LAK + Boltzmann transport with a constant mean free path predicts that rock-salt LaS in Fm-3m (r2SCAN structure) (remark: the same calculation in r2SCAN missed its lab check; without dispersion, so weakly bound layers or chains may lie too far apart) has an ordinary Hall coefficient R<sub>0</sub> in the weak-field limit at 295 K (negative for electron-like carriers) of -2.68 ×10⁻¹⁰ m³/C.
LAK + Boltzmann transport with a constant mean free path gives La1 Os2 in P6<sub>3</sub>/mmc (DFT-r2SCAN optimised crystal structure) (remark: the same calculation in r2SCAN missed its lab check; a component's sign depends on the scattering that is assumed) a low-field ordinary Hall constant at 295 K for a field applied along the a direction (positive if hole-like) of 0.131 ×10⁻¹⁰ m³/C, a low-field ordinary Hall coefficient R<sub>H</sub> at 295 K for B ∥ c of -1.36 ×10⁻¹⁰ m³/C and an ordinary Hall coefficient R<sub>0</sub> in the weak-field limit at 295 K, averaged over directions (negative for electron-like carriers) of -0.367 ×10⁻¹⁰ m³/C.
LAK + Boltzmann transport with a constant mean free path gives In3 Te4 in R-3m (DFT-r2SCAN optimised crystal structure) (remark: the same calculation in r2SCAN missed its lab check; without dispersion, so weakly bound layers or chains may lie too far apart; so anisotropic that a polycrystal's value can lie far from the mean) a low-field ordinary Hall constant at 295 K for a field applied along the a direction (positive if hole-like) of -32.6 ×10⁻¹⁰ m³/C, a low-field ordinary Hall coefficient R<sub>H</sub> at 295 K for B ∥ c of -14.6 ×10⁻¹⁰ m³/C and an ordinary Hall coefficient R<sub>0</sub> in the weak-field limit at 295 K, averaged over directions (negative for electron-like carriers) of -26.6 ×10⁻¹⁰ m³/C.
r2SCAN + spin-orbit coupling + Boltzmann transport with a constant mean free path predicts that Ni1 Ta1 Te2 in Pmna (r2SCAN-relaxed structure, c < b < a) (remark: the same calculation in r2SCAN missed its lab check; without dispersion, so weakly bound layers or chains may lie too far apart; so anisotropic that a polycrystal's value can lie far from the mean) has a low-field ordinary Hall constant at 295 K for a field applied along the a direction (positive if hole-like) of -8.33 ×10⁻¹⁰ m³/C, an ordinary low-field Hall coefficient R<sub>H</sub> for B ∥ b at 295 K (negative for electrons) of 5.81 ×10⁻¹⁰ m³/C, a low-field ordinary Hall coefficient R<sub>H</sub> at 295 K for B ∥ c of -5.58 ×10⁻¹⁰ m³/C and an ordinary Hall coefficient R<sub>0</sub> in the weak-field limit at 295 K, averaged over directions (negative for electron-like carriers) of -2.70 ×10⁻¹⁰ m³/C.
r2SCAN + Boltzmann transport with a constant relaxation time predicts that Re3P4 in C2/m (r2SCAN structure, axes b < c < a) (remark: this method missed its lab check on Hall coefficients for a constant mean free path; the mean Hall coefficient's sign depends on the scattering that is assumed; so anisotropic that a polycrystal's value can lie far from the mean) has an ordinary Hall coefficient R<sub>0</sub> in the weak-field limit at 295 K, averaged over directions (negative for electron-like carriers) of 0.170 ×10⁻¹⁰ m³/C.
r2SCAN + spin-orbit coupling + Boltzmann transport with a constant mean free path gives V3Ga2N in P4132 (r2SCAN structure) (remark: the same calculation in r2SCAN missed its lab check; a lower, magnetic state may exist; the mean Hall coefficient's sign depends on the scattering that is assumed) an ordinary Hall coefficient R<sub>0</sub> in the weak-field limit at 295 K (negative for electron-like carriers) of 1.76 ×10⁻¹⁰ m³/C.
HSE06 + Boltzmann transport with a constant relaxation time gives HfCd in P4/nmm (r2SCAN structure) (remark: the same calculation in r2SCAN missed its lab check on Hall coefficients for a constant mean free path; a component's sign depends on the scattering that is assumed) a low-field ordinary Hall constant at 295 K for a field applied along the a direction (positive if hole-like) of 5.66 ×10⁻¹⁰ m³/C, a low-field ordinary Hall coefficient R<sub>H</sub> at 295 K for B ∥ c of 0.229 ×10⁻¹⁰ m³/C and an ordinary Hall coefficient R<sub>0</sub> in the weak-field limit at 295 K, averaged over directions (negative for electron-like carriers) of 3.85 ×10⁻¹⁰ m³/C.
r2SCAN + Boltzmann transport with a constant relaxation time gives Al6Re in Cmcm (r2SCAN structure, axes b < a < c) (remark: this method missed its lab check on Hall coefficients for a constant mean free path; the mean Hall coefficient's sign depends on the scattering that is assumed; so anisotropic that a polycrystal's value can lie far from the mean) a low-field ordinary Hall constant at 295 K for a field applied along the a direction (positive if hole-like) of 0.626 ×10⁻¹⁰ m³/C, an ordinary low-field Hall coefficient R<sub>H</sub> for B ∥ b at 295 K (negative for electrons) of 0.985 ×10⁻¹⁰ m³/C, a low-field ordinary Hall coefficient R<sub>H</sub> at 295 K for B ∥ c of 0.561 ×10⁻¹⁰ m³/C and an ordinary Hall coefficient R<sub>0</sub> in the weak-field limit at 295 K, averaged over directions (negative for electron-like carriers) of 0.724 ×10⁻¹⁰ m³/C.
HSE06 + Boltzmann transport with a constant mean free path predicts that Ca1 H3 Ni1 in Pm-3m (DFT-r2SCAN optimised crystal structure) (remark: the same calculation in r2SCAN missed its lab check) has an ordinary Hall coefficient R<sub>0</sub> in the weak-field limit at 295 K (negative for electron-like carriers) of 1.59 ×10⁻¹⁰ m³/C.
HSE06 + Boltzmann transport with a constant mean free path gives Ca3AuN in Pm-3m (r2SCAN structure) (remark: the same calculation in r2SCAN missed its lab check; the mean Hall coefficient's sign depends on the scattering that is assumed) an ordinary Hall coefficient R<sub>0</sub> in the weak-field limit at 295 K (negative for electron-like carriers) of -1.09 ×10⁻¹⁰ m³/C.
HSE06 + Boltzmann transport with a constant mean free path predicts that As1 Pt5 Zn1 in P4/mmm (DFT-r2SCAN optimised crystal structure) (remark: the same calculation in r2SCAN missed its lab check) has a low-field ordinary Hall constant at 295 K for a field applied along the a direction (positive if hole-like) of 5.80 ×10⁻¹⁰ m³/C, a low-field ordinary Hall coefficient R<sub>H</sub> at 295 K for B ∥ c of 2.53 ×10⁻¹⁰ m³/C and an ordinary Hall coefficient R<sub>0</sub> in the weak-field limit at 295 K, averaged over directions (negative for electron-like carriers) of 4.71 ×10⁻¹⁰ m³/C.
PBEsol + Boltzmann transport with a constant mean free path predicts that C15 CaPt<sub>2</sub> (DFT-r2SCAN optimised crystal structure) (remark: the same calculation in r2SCAN missed its lab check; the mean Hall coefficient's sign depends on the scattering that is assumed) has an ordinary Hall coefficient R<sub>0</sub> in the weak-field limit at 295 K (negative for electron-like carriers) of -0.566 ×10⁻¹⁰ m³/C.
r2SCAN + spin-orbit coupling + Boltzmann transport with a constant relaxation time gives triclinic IrTe<sub>2</sub> in P-1 (r2SCAN-optimized geometry with lattice parameters a < b < c) (remark: the same calculation in r2SCAN missed its lab check on Hall coefficients for a constant mean free path; without dispersion, so weakly bound layers or chains may lie too far apart; the mean Hall coefficient's sign depends on the scattering that is assumed; so anisotropic that a polycrystal's value can lie far from the mean) an ordinary Hall coefficient R<sub>0</sub> in the weak-field limit at 295 K, averaged over directions (negative for electron-like carriers) of 1.69 ×10⁻¹⁰ m³/C.
LAK + Boltzmann transport with a constant relaxation time gives Bi5 La3 Mg1 in P6<sub>3</sub>/mcm (DFT-r2SCAN optimised crystal structure) (remark: the same calculation in r2SCAN missed its lab check on Hall coefficients for a constant mean free path; without dispersion, so weakly bound layers or chains may lie too far apart; a component's sign depends on the scattering that is assumed) a low-field ordinary Hall constant at 295 K for a field applied along the a direction (positive if hole-like) of 1.54 ×10⁻¹⁰ m³/C, a low-field ordinary Hall coefficient R<sub>H</sub> at 295 K for B ∥ c of 28.5 ×10⁻¹⁰ m³/C and an ordinary Hall coefficient R<sub>0</sub> in the weak-field limit at 295 K, averaged over directions (negative for electron-like carriers) of 10.5 ×10⁻¹⁰ m³/C.
r2SCAN + Boltzmann transport with a constant mean free path gives Ge1 Rh1 Ta1 in Pnma (relaxed using the r2SCAN functional, b the shortest axis and c the longest) (remark: this method missed its lab check; the mean Hall coefficient's sign depends on the scattering that is assumed; the bands' parts of the mean Hall coefficient nearly cancel, so unequal scattering could change even its sign) a low-field ordinary Hall constant at 295 K for a field applied along the a direction (positive if hole-like) of 25.3 ×10⁻¹⁰ m³/C, an ordinary low-field Hall coefficient R<sub>H</sub> for B ∥ b at 295 K (negative for electrons) of 21.5 ×10⁻¹⁰ m³/C, a low-field ordinary Hall coefficient R<sub>H</sub> at 295 K for B ∥ c of -5.43 ×10⁻¹⁰ m³/C and an ordinary Hall coefficient R<sub>0</sub> in the weak-field limit at 295 K, averaged over directions (negative for electron-like carriers) of 13.8 ×10⁻¹⁰ m³/C.
r2SCAN + spin-orbit coupling + Boltzmann transport with a constant mean free path predicts that BiRe2O6 in C2/c (r2SCAN structure, axes b < c < a) (remark: the same calculation in r2SCAN missed its lab check; so anisotropic that a polycrystal's value can lie far from the mean) has an ordinary Hall coefficient R<sub>0</sub> in the weak-field limit at 295 K, averaged over directions (negative for electron-like carriers) of -3.73 ×10⁻¹⁰ m³/C.
r2SCAN + Boltzmann transport with a constant relaxation time predicts that BaAl2Ge2 in I4/mmm (r2SCAN structure) (remark: this method missed its lab check on Hall coefficients for a constant mean free path) has a low-field ordinary Hall constant at 295 K for a field applied along the a direction (positive if hole-like) of 4.94 ×10⁻¹⁰ m³/C, a low-field ordinary Hall coefficient R<sub>H</sub> at 295 K for B ∥ c of -2.07 ×10⁻¹⁰ m³/C and an ordinary Hall coefficient R<sub>0</sub> in the weak-field limit at 295 K, averaged over directions (negative for electron-like carriers) of 2.60 ×10⁻¹⁰ m³/C.
r2SCAN + Boltzmann transport with a constant relaxation time gives Al4 Co1 La1 in Pmma (structure optimized with r2SCAN, axes chosen so that a > c > b) (remark: this method missed its lab check on Hall coefficients for a constant mean free path; a component's sign depends on the scattering that is assumed) a low-field ordinary Hall constant at 295 K for a field applied along the a direction (positive if hole-like) of 37.8 ×10⁻¹⁰ m³/C, an ordinary low-field Hall coefficient R<sub>H</sub> for B ∥ b at 295 K (negative for electrons) of 29.8 ×10⁻¹⁰ m³/C, a low-field ordinary Hall coefficient R<sub>H</sub> at 295 K for B ∥ c of 61.3 ×10⁻¹⁰ m³/C and an ordinary Hall coefficient R<sub>0</sub> in the weak-field limit at 295 K, averaged over directions (negative for electron-like carriers) of 42.9 ×10⁻¹⁰ m³/C.
PBEsol + Boltzmann transport with electron-phonon scattering predicts that Au1 Y1 in Cmcm (lattice constants a < c < b) (remark: the same calculation in r2SCAN missed its lab check on Hall coefficients for a constant mean free path; the functionals disagree on the Hall coefficient's sign) has a low-field ordinary Hall constant at 295 K for a field applied along the a direction (positive if hole-like) of -4.81 ×10⁻¹⁰ m³/C, an ordinary low-field Hall coefficient R<sub>H</sub> for B ∥ b at 295 K (negative for electrons) of -0.678 ×10⁻¹⁰ m³/C, a low-field ordinary Hall coefficient R<sub>H</sub> at 295 K for B ∥ c of 5.18 ×10⁻¹⁰ m³/C and an ordinary Hall coefficient R<sub>0</sub> in the weak-field limit at 295 K, averaged over directions (negative for electron-like carriers) of -0.103 ×10⁻¹⁰ m³/C.
r2SCAN + spin-orbit coupling + Boltzmann transport with a constant relaxation time predicts that Au5 K1 in P6/mmm (DFT-r2SCAN optimised crystal structure) (remark: the same calculation in r2SCAN missed its lab check on Hall coefficients for a constant mean free path) has a low-field ordinary Hall constant at 295 K for a field applied along the a direction (positive if hole-like) of 0.276 ×10⁻¹⁰ m³/C, a low-field ordinary Hall coefficient R<sub>H</sub> at 295 K for B ∥ c of -2.87 ×10⁻¹⁰ m³/C and an ordinary Hall coefficient R<sub>0</sub> in the weak-field limit at 295 K, averaged over directions (negative for electron-like carriers) of -0.773 ×10⁻¹⁰ m³/C.
PBEsol + Boltzmann transport with a constant relaxation time predicts that beta-Ni3Sb in Fm-3m (r2SCAN structure) (remark: the same calculation in r2SCAN missed its lab check on Hall coefficients for a constant mean free path; the lattice has imaginary phonons at 295 K in one or more functionals) has an ordinary Hall coefficient R<sub>0</sub> in the weak-field limit at 295 K (negative for electron-like carriers) of 0.225 ×10⁻¹⁰ m³/C.
r2SCAN + spin-orbit coupling + Boltzmann transport with a constant relaxation time gives SrGa2H2 in P-3m1 (r2SCAN structure) (remark: the same calculation in r2SCAN missed its lab check on Hall coefficients for a constant mean free path; its Fermi surface is small, so slight doping could change this greatly; the mean Hall coefficient's sign depends on the scattering that is assumed) a low-field ordinary Hall constant at 295 K for a field applied along the a direction (positive if hole-like) of -61.0 ×10⁻¹⁰ m³/C, a low-field ordinary Hall coefficient R<sub>H</sub> at 295 K for B ∥ c of 332 ×10⁻¹⁰ m³/C and an ordinary Hall coefficient R<sub>0</sub> in the weak-field limit at 295 K, averaged over directions (negative for electron-like carriers) of 70.0 ×10⁻¹⁰ m³/C.
r2SCAN + spin-orbit coupling + Boltzmann transport with a constant relaxation time predicts that Ag3 B1 O3 in R32 (DFT-r2SCAN optimised crystal structure) (remark: the same calculation in r2SCAN missed its lab check on Hall coefficients for a constant mean free path; the lattice has imaginary phonons at 295 K in one or more functionals; a component's sign depends on the scattering that is assumed) has a low-field ordinary Hall constant at 295 K for a field applied along the a direction (positive if hole-like) of -114 ×10⁻¹⁰ m³/C, a low-field ordinary Hall coefficient R<sub>H</sub> at 295 K for B ∥ c of -149 ×10⁻¹⁰ m³/C and an ordinary Hall coefficient R<sub>0</sub> in the weak-field limit at 295 K, averaged over directions (negative for electron-like carriers) of -126 ×10⁻¹⁰ m³/C.
HSE06 + Boltzmann transport with a constant relaxation time predicts that Bi2 Zr1 in Pnnm (relaxed using the r2SCAN functional, c the shortest axis and b the longest) (remark: the same calculation in r2SCAN missed its lab check on Hall coefficients for a constant mean free path; without dispersion, so weakly bound layers or chains may lie too far apart; the mean Hall coefficient's sign depends on the scattering that is assumed; so anisotropic that a polycrystal's value can lie far from the mean) has a low-field ordinary Hall constant at 295 K for a field applied along the a direction (positive if hole-like) of -5.66 ×10⁻¹⁰ m³/C, an ordinary low-field Hall coefficient R<sub>H</sub> for B ∥ b at 295 K (negative for electrons) of -18.5 ×10⁻¹⁰ m³/C, a low-field ordinary Hall coefficient R<sub>H</sub> at 295 K for B ∥ c of -27.6 ×10⁻¹⁰ m³/C and an ordinary Hall coefficient R<sub>0</sub> in the weak-field limit at 295 K, averaged over directions (negative for electron-like carriers) of -17.2 ×10⁻¹⁰ m³/C.
r2SCAN + spin-orbit coupling + Boltzmann transport with a constant relaxation time predicts that Ge1 La1 Ru1 in P4/nmm (DFT-r2SCAN optimised crystal structure) (remark: the same calculation in r2SCAN missed its lab check on Hall coefficients for a constant mean free path; a component's sign depends on the scattering that is assumed) has a low-field ordinary Hall constant at 295 K for a field applied along the a direction (positive if hole-like) of -1.51 ×10⁻¹⁰ m³/C, a low-field ordinary Hall coefficient R<sub>H</sub> at 295 K for B ∥ c of 3.38 ×10⁻¹⁰ m³/C and an ordinary Hall coefficient R<sub>0</sub> in the weak-field limit at 295 K, averaged over directions (negative for electron-like carriers) of 0.122 ×10⁻¹⁰ m³/C.
PBEsol + Boltzmann transport with a constant relaxation time predicts that Au3 K2 in Immm (r2SCAN-optimized geometry with lattice parameters a < b < c) (remark: the same calculation in r2SCAN missed its lab check on Hall coefficients for a constant mean free path; a component's sign depends on the scattering that is assumed; so anisotropic that a polycrystal's value can lie far from the mean) has a low-field ordinary Hall constant at 295 K for a field applied along the a direction (positive if hole-like) of -3.58 ×10⁻¹⁰ m³/C, an ordinary low-field Hall coefficient R<sub>H</sub> for B ∥ b at 295 K (negative for electrons) of -4.63 ×10⁻¹⁰ m³/C, a low-field ordinary Hall coefficient R<sub>H</sub> at 295 K for B ∥ c of 0.120 ×10⁻¹⁰ m³/C and an ordinary Hall coefficient R<sub>0</sub> in the weak-field limit at 295 K, averaged over directions (negative for electron-like carriers) of -2.70 ×10⁻¹⁰ m³/C.
LAK + Boltzmann transport with a constant mean free path gives Ga2 Pd1 Y1 in Cmcm (DFT-r2SCAN optimised structure, a<sub>0</sub> < c<sub>0</sub> < b<sub>0</sub>) (remark: the same calculation in r2SCAN missed its lab check) a low-field ordinary Hall constant at 295 K for a field applied along the a direction (positive if hole-like) of 3.18 ×10⁻¹⁰ m³/C, an ordinary low-field Hall coefficient R<sub>H</sub> for B ∥ b at 295 K (negative for electrons) of 5.60 ×10⁻¹⁰ m³/C, a low-field ordinary Hall coefficient R<sub>H</sub> at 295 K for B ∥ c of 3.57 ×10⁻¹⁰ m³/C and an ordinary Hall coefficient R<sub>0</sub> in the weak-field limit at 295 K, averaged over directions (negative for electron-like carriers) of 4.12 ×10⁻¹⁰ m³/C.
r2SCAN + Boltzmann transport with a constant relaxation time predicts that B4 Ir3 Zr1 in P6<sub>3</sub>/m (DFT-r2SCAN optimised crystal structure) (remark: this method missed its lab check on Hall coefficients for a constant mean free path; so anisotropic that a polycrystal's value can lie far from the mean) has a low-field ordinary Hall constant at 295 K for a field applied along the a direction (positive if hole-like) of -3.37 ×10⁻¹⁰ m³/C, a low-field ordinary Hall coefficient R<sub>H</sub> at 295 K for B ∥ c of 3.31 ×10⁻¹⁰ m³/C and an ordinary Hall coefficient R<sub>0</sub> in the weak-field limit at 295 K, averaged over directions (negative for electron-like carriers) of -1.14 ×10⁻¹⁰ m³/C.
LAK + Boltzmann transport with a constant mean free path gives LuAu2 in I4/mmm (r2SCAN structure) (remark: the same calculation in r2SCAN missed its lab check) a low-field ordinary Hall constant at 295 K for a field applied along the a direction (positive if hole-like) of -1.81 ×10⁻¹⁰ m³/C, a low-field ordinary Hall coefficient R<sub>H</sub> at 295 K for B ∥ c of 3.25 ×10⁻¹⁰ m³/C and an ordinary Hall coefficient R<sub>0</sub> in the weak-field limit at 295 K, averaged over directions (negative for electron-like carriers) of -0.126 ×10⁻¹⁰ m³/C.
r2SCAN + Boltzmann transport with electron-phonon scattering gives bcc Na (remark: this method missed its lab check on Hall coefficients for a constant mean free path) an ordinary Hall coefficient R<sub>0</sub> in the weak-field limit at 295 K (negative for electron-like carriers) of -2.34 ×10⁻¹⁰ m³/C and a phonon-limited Hall mobility μ<sub>H</sub> at 295 K of 79 cm²/Vs.
r2SCAN + Boltzmann transport with a constant relaxation time predicts that D019 MoRh<sub>3</sub> (DFT-r2SCAN optimised crystal structure) (remark: this method missed its lab check on Hall coefficients for a constant mean free path) has a low-field ordinary Hall constant at 295 K for a field applied along the a direction (positive if hole-like) of 3.10 ×10⁻¹⁰ m³/C, a low-field ordinary Hall coefficient R<sub>H</sub> at 295 K for B ∥ c of 6.58 ×10⁻¹⁰ m³/C and an ordinary Hall coefficient R<sub>0</sub> in the weak-field limit at 295 K, averaged over directions (negative for electron-like carriers) of 4.26 ×10⁻¹⁰ m³/C.
LAK + Boltzmann transport with a constant mean free path predicts that Ca5 Cd1 Cu2 in I4/mcm (DFT-r2SCAN optimised crystal structure) (remark: the same calculation in r2SCAN missed its lab check; a component's sign depends on the scattering that is assumed) has a low-field ordinary Hall constant at 295 K for a field applied along the a direction (positive if hole-like) of -0.734 ×10⁻¹⁰ m³/C, a low-field ordinary Hall coefficient R<sub>H</sub> at 295 K for B ∥ c of -0.235 ×10⁻¹⁰ m³/C and an ordinary Hall coefficient R<sub>0</sub> in the weak-field limit at 295 K, averaged over directions (negative for electron-like carriers) of -0.568 ×10⁻¹⁰ m³/C.